When In2O(PO4) in P-1 is calculated with r²SCAN, the bandgap pressure coefficient αP is 69.1 meV/GPa, the calculated V(dE_g/dV) is -6.51 eV, the calculated slope of the minimum direct gap vs. ln(V/V0) is -7.51 eV and the bulk modulus B is 94.3 GPa.
We ran r²SCAN+rVV10 on Al₂SbAs in I-42d, no. 122 and found that its bandgap pressure coefficient αP is -21.6 meV/GPa, its calculated V(dE_g/dV) is 1.44 eV, its calculated slope of the minimum direct gap vs. ln(V/V0) is 1.44 eV and its bulk modulus B is 66.5 GPa.
When Cu₂MnO₄ in I4₁/amd, no. 141 is calculated with r²SCAN+U, the bandgap pressure coefficient αP is -22.3 meV/GPa, the calculated V(dE_g/dV) is 1.38 eV, the calculated slope of the minimum direct gap vs. ln(V/V0) is 1.49 eV, the slope of ln(magnetic moment) vs. ln(volume) is 0.20 and the bulk modulus B is 62.1 GPa.
We ran r²SCAN on Si(PO₄)(OH) in C2/c, no. 15 and found that its bandgap pressure coefficient αP is 73.7 meV/GPa, its calculated V(dE_g/dV) is -8.90 eV, its calculated slope of the minimum direct gap vs. ln(V/V0) is -9.60 eV and its bulk modulus B is 121 GPa.
We ran r²SCAN+U on Mg(VO)₂(PO₄)₂ in C2/m, no. 12 and found that its bandgap pressure coefficient αP is -6.9 meV/GPa, its calculated V(dE_g/dV) is 0.39 eV, its calculated slope of the minimum direct gap vs. ln(V/V0) is 0.27 eV, its slope of ln(magnetic moment) vs. ln(volume) is 0.17 and its bulk modulus B is 55.9 GPa.
We ran r²SCAN+rVV10 on C₁₄H₁₄CdN₂O₅ in P-1, no. 2 and found that its bandgap pressure coefficient αP is -72.9 meV/GPa, its calculated V(dE_g/dV) is 1.02 eV, its calculated slope of the minimum direct gap vs. ln(V/V0) is 1.02 eV and its bulk modulus B is 14.0 GPa.
When C₇H₁₇Br₂MnNO₄ in P2₁, no. 4 is calculated with r²SCAN+rVV10, the bandgap pressure coefficient αP is -102 meV/GPa, the calculated V(dE_g/dV) is 1.50 eV, the calculated slope of the minimum direct gap vs. ln(V/V0) is 1.45 eV, the slope of ln(magnetic moment) vs. ln(volume) is 0.01 and the bulk modulus B is 14.7 GPa.
When Y₂S₃ in Pnma, no. 62 is calculated with r²SCAN, the bandgap pressure coefficient αP is -39.0 meV/GPa, the calculated V(dE_g/dV) is 3.21 eV, the calculated slope of the minimum direct gap vs. ln(V/V0) is 3.21 eV and the bulk modulus B is 82.1 GPa.
We ran r²SCAN+rVV10 on Si₂SeS₃ in Cm, no. 8 and found that its bandgap pressure coefficient αP is -199 meV/GPa, its calculated V(dE_g/dV) is 2.37 eV, its calculated slope of the minimum direct gap vs. ln(V/V0) is 1.41 eV and its bulk modulus B is 11.9 GPa.
We ran r²SCAN+rVV10 on α-K₂Hg₃Ge₂S₈ and found that its bandgap pressure coefficient αP is -109 meV/GPa, its calculated V(dE_g/dV) is 2.54 eV, its calculated slope of the minimum direct gap vs. ln(V/V0) is 3.41 eV and its bulk modulus B is 23.2 GPa.
When RbAg₂FeV₂O₈ in P-3, no. 147 is calculated with r²SCAN+U, the bandgap pressure coefficient αP is -6.3 meV/GPa, the calculated V(dE_g/dV) is 0.59 eV, the calculated slope of the minimum direct gap vs. ln(V/V0) is 0.67 eV, the slope of ln(magnetic moment) vs. ln(volume) is 0.05 and the bulk modulus B is 92.8 GPa.
We ran r²SCAN on K₃Ta₂AsS₁₁ in Cc, no. 9 and found that its bandgap pressure coefficient αP is -27.7 meV/GPa, its calculated V(dE_g/dV) is 0.46 eV, its calculated slope of the minimum direct gap vs. ln(V/V0) is 0.41 eV and its bulk modulus B is 16.4 GPa.
We ran r²SCAN+rVV10 on Ba₂SnSbAs in P2₁/m, no. 11 and found that its bandgap pressure coefficient αP is 39.7 meV/GPa, its calculated V(dE_g/dV) is -1.18 eV, its calculated slope of the minimum direct gap vs. ln(V/V0) is -1.12 eV and its bulk modulus B is 29.7 GPa.
We ran r²SCAN on Ba₂MgTe₃O₁₂ in R-3m, no. 166 and found that its bandgap pressure coefficient αP is 64.1 meV/GPa, its calculated V(dE_g/dV) is -5.44 eV, its calculated slope of the minimum direct gap vs. ln(V/V0) is -5.79 eV and its bulk modulus B is 84.9 GPa.
When C₁₀H₁₄Cd₂Cl₄CuN₄O₈ in P-1, no. 2 is calculated with r²SCAN+rVV10, the bandgap pressure coefficient αP is -75.7 meV/GPa, the calculated V(dE_g/dV) is 1.34 eV, the calculated slope of the minimum direct gap vs. ln(V/V0) is 1.33 eV and the bulk modulus B is 17.7 GPa.
We ran r²SCAN+rVV10 on InGa₄Sb₅ in R3m, no. 160 and found that its bandgap pressure coefficient αP is 110 meV/GPa, its calculated V(dE_g/dV) is -5.81 eV, its calculated slope of the minimum direct gap vs. ln(V/V0) is -5.81 eV and its bulk modulus B is 52.6 GPa.
Measurements on CaMoO4 (I41/a) find a bulk modulus of 80 GPa. When CaMoO4 in C2/m is calculated with r²SCAN, the bandgap pressure coefficient αP is 3.5 meV/GPa, the calculated V(dE_g/dV) is -0.23 eV, the calculated slope of the minimum direct gap vs. ln(V/V0) is -0.23 eV and the bulk modulus B is 65.1 GPa.
We ran r²SCAN on elpasolite K₂NaYF₆ and found that its bandgap pressure coefficient αP is 104 meV/GPa, its calculated V(dE_g/dV) is -4.40 eV, its calculated slope of the minimum direct gap vs. ln(V/V0) is -4.40 eV and its bulk modulus B is 42.2 GPa.
When CsAuTe in Pmma, no. 51 is calculated with r²SCAN+rVV10, the bandgap pressure coefficient αP is -48.4 meV/GPa, the calculated V(dE_g/dV) is 0.81 eV, the calculated slope of the minimum direct gap vs. ln(V/V0) is 0.81 eV and the bulk modulus B is 16.8 GPa.
We ran r²SCAN on SrLa₂HfO₆ in R3, no. 146 and found that its bandgap pressure coefficient αP is 19.9 meV/GPa, its calculated V(dE_g/dV) is -2.04 eV, its calculated slope of the minimum direct gap vs. ln(V/V0) is -2.58 eV and its bulk modulus B is 102 GPa.
When Mg₄VO₅ in I4/m, no. 87 is calculated with r²SCAN+U, the bandgap pressure coefficient αP is 38.2 meV/GPa, the calculated V(dE_g/dV) is -6.52 eV, the calculated slope of the minimum direct gap vs. ln(V/V0) is -6.55 eV, the slope of ln(magnetic moment) vs. ln(volume) is 0.09 and the bulk modulus B is 171 GPa.
We ran r²SCAN+U on Ca₂Fe₇O₁₁ in C2/m, no. 12 and found that its bandgap pressure coefficient αP is -8.2 meV/GPa, its calculated V(dE_g/dV) is 1.37 eV, its calculated slope of the minimum direct gap vs. ln(V/V0) is 0.48 eV, its slope of ln(magnetic moment) vs. ln(volume) is 0.12 and its bulk modulus B is 167 GPa.
We ran r²SCAN+rVV10 on AsS₅F in P1, no. 1 and found that its bandgap pressure coefficient αP is -117 meV/GPa, its calculated V(dE_g/dV) is 1.79 eV, its calculated slope of the minimum direct gap vs. ln(V/V0) is 0.72 eV and its bulk modulus B is 15.3 GPa.
We ran r²SCAN on LiMo₂O₅(AsO₄) in Pmmn, no. 59 and found that its bandgap pressure coefficient αP is 11.9 meV/GPa, its calculated V(dE_g/dV) is -0.67 eV, its calculated slope of the minimum direct gap vs. ln(V/V0) is -0.20 eV and its bulk modulus B is 55.8 GPa.